Computed values

crystal	space group	case	theory	remark	result	measured
Ge4SeTe3	Pm	+1.6% uniaxial strain along [100], other dimensions held	rev-vdW-DF2	-	m_h* (harmonic average over directions) 0.174 m₀; E_strain 1.109 meV atom⁻¹; longitudinal stress in uniaxial tension (+) or compression (−) 0.877 GPa	-
C6H14AgN4O12	P-1	+1% biaxial strain in the (001) plane	HSE06+D3(BJ)	-	calculated energy band gap 0.00 eV	-
RbNa2Ag3P2	R-3m	-	HSE	-	calculated direct gap E_g,dir 1.369 eV; m_h* (harmonic average over directions) 0.358 m₀	-
SiC2N4	Pn-3m	(111) biaxial strain, ε_∥ = +3.6%, ε_⊥ = 0	evGW@r2SCAN	-	median of the optical transition energies 10.51 eV	-
Na2BeGeP2	P3m1	-	GGA-PBEsol	-	lowest zone-center optical phonon frequency (negative if imaginary) 54.33 cm⁻¹; strong-absorption onset (α = 10 μm⁻¹) 1.888 eV; power reflection coefficient at 589 nm 39.57 %; index of refraction at 589 nm 4.257; imaginary part of the refractive index at 589 nm 0.737; index of refraction at 193 nm 1.265	-
NiN4H6O4	C2/m	2 GPa	GAM	-	median of the optical transition energies 5.120 eV	-
ilmenite CdSnO3	R-3	+1% uniaxial strain along [11-20]	HSE	-	mean transverse strain ε_trans -0.351 %	-
antifluorite dipotassium hexachlororhenate	-	+3% [001] uniaxial strain	DFT-LDA	not the ground state	largest on-site spin moment 2.084 Bohr magnetons	unstrained K2ReCl6 (Fm-3m): ordered moment = 2.6 μB (for Re, neutron diffraction)
TaSi2	C2/m	-	r²SCAN	-	length of lattice vector a 9.374 Å; lattice constant b 2.807 Å; lattice parameter c 8.217 Å; theoretical density 8.045 g cm⁻³; mean nearest-neighbour distance 2.581 Å; β (conventional cell) 115.1 degrees	TaSi2 (P6222): density = 9.2 g/cm³
C6H14O5	C2	3 GPa	HSE06+D3	-	calculated direct gap E_g,dir 7.978 eV; m_h* (harmonic average over directions) 1.844 m₀	-
VFeIrNi	Pmmm	-1% biaxial strain in the (001) plane	r²SCAN	doubtful	cell volume per atom 12.3 A^3/atom	-
caesium hexafluoroaluminate (Cs3AlF6)	I4/mmm	-	evGW0@PBEsol	-	calculated energy band gap 9.53 eV	-
V2Pt3	Cmcm	at the lattice parameters of V2Ni3	r²SCAN	-	θ_D from the mean sound velocity 505.4 K	-
Sc3Nb3Rh4In6	Amm2	-	MACE-MPA-0 (machine-learned potential)	-	cell volume per atom 19.0 A^3/atom	-
Co4PtCu	P-6	-	PET-OMat-S (machine-learned potential)	without LO-TO splitting	highest-frequency Γ mode without LO–TO splitting 252 cm⁻¹	-
Ga5N3As2	C2	-	SevenNet-0 (machine-learned potential)	-	formation energy per atom -0.12 eV/atom	-
Ti3Pd5	P4/mmm	-	HSE03	-	density of states N(E) averaged over approximately E_F ± 0.2 eV 0.519 states/eV per atom	-
MnTiSb2	P-3m1	-	HSE	-	net spin moment 1.20 μB/atom	-
VFeCoAu	Pmmm	-	GGA-PBEsol	doubtful	bulk modulus 200 GPa	-
Ti5TaSb2	P-4m2	-2% [001] uniaxial strain	r²SCAN	-	length of lattice vector a 5.233 Å; lattice parameter c 5.142 Å; theoretical density 7.830 g cm⁻³; mean nearest-neighbour distance 2.666 Å; shortest center-to-vertex distance in the Ti coordination polyhedron 2.571 Å; largest Ti–ligand distance in the first coordination shell 3.231 Å	-
Zr2Ir	I4/mcm	-	GGA-PBEsol	-	formation energy per atom -0.68 eV/atom	-
Cs2PbBr4	C2/m	-	PBE0	-	calculated energy band gap 4.40 eV	-
LiYbTe2	Fd-3m	-	r²SCAN	-	m_h* (harmonic average over directions) 0.383 m₀; energy relative to the R-3m ordering 0.161 meV atom⁻¹	-
Mg6MnAs2	P-62m	+1.5% [0001] uniaxial strain	PBEsol+SOC	-	net spin moment 0.40 μB/atom	-
calcium tetraborate (CaB4O7)	Cmcm	(001) in-plane biaxial strain of +1.2%	GGA-PBEsol	-	cell volume per atom 8.4 A^3/atom	-
VPt8	I4/mmm	-	PET-OMat-S (machine-learned potential)	-	lowest zone-center optical phonon frequency (negative if imaginary) 88.73 cm⁻¹	-
Li2PbSnS2Se2	P2	(001) in-plane biaxial strain of -0.75%	HSE	-	cell volume per atom 23.9 A^3/atom	-
Rb4ZnCdGeSn	Cm	ordering with Cm symmetry, 100% of pairs unlike	r²SCAN	-	length of lattice vector a 8.305 Å; lattice constant b 11.21 Å; lattice parameter c 6.617 Å; theoretical density 3.834 g cm⁻³; mean nearest-neighbour distance 3.120 Å	-
Sr3C	Cmme	at 0.5 GPa	CHGNet 0.3.0 (machine-learned potential)	-	cell volume per atom 34.6 A^3/atom	-
AuGaSTe	R3m	at the lattice parameters of InGaSTe	rev-vdW-DF2	-	calculated energy band gap 0.00 eV	-
VNiSi	P-62m	-	HSE	not the ground state	formation energy per atom -0.70 eV/atom	-
PuRhIn	P-62m	-	optB88-vdW	not the ground state	density of states N(E) averaged over approximately E_F ± 0.2 eV 2.547 states/eV per atom; spin polarisation near the Fermi level 74.89 %; largest on-site spin moment 5.096 Bohr magnetons	-